Calculations on the reaction P-O + HCl → P-Cl + H-O of one molecule with one P-O bond in borophosphosilicate glass with a 3:2:14 molar ratio of boron to phosphorus to silicon (model composition Si28B6P4O75) (one 1.56 Å bond selected for a low-lying TS, attacked P [4 O], leaving O [1 P, 1 Si], angle 134° to the bond, at the saddle point) with r²SCAN+rVV10 (remark: the glass is a bond-switching model; other bonds change too; the highest of 2 saddles) yield an imaginary-mode wavenumber with the rest of the host held rigid of 410 1/cm, a P···O separation of the attacked centre and the leaving atom of 2.28 Å, a distance between the attacked P and the Cl of the molecule of 1.98 Å, a separation of the migrating hydrogen from the molecule-derived chlorine of 3.03 Å and a distance of the transferred hydrogen atom from the leaving oxygen atom of 1.36 Å.

With r²SCAN+rVV10, we obtain for the reaction As-Se + H2 → As-H + H-Se of one molecule with one As-Se bond in amorphous phase of As2Se3 (activated complex for one scissile bond (2.44 Å, chosen for a low TS), attacked As center bound to 3 Se, leaving-group Se to 2 As at 84° to the scissile bond) (remark: a learned potential made the glass; other bonds change too) an imaginary-mode wavenumber with the rest of the host held rigid of 120 1/cm, an As···Se separation of the attacked centre and the leaving atom of 4.21 Å, a separation between the As under attack and the incoming molecule's attacking H of 2.00 Å, a distance between the attacking H of the molecule and the transferred H of 0.82 Å and a distance of the transferred hydrogen atom from the leaving selenium atom of 2.05 Å.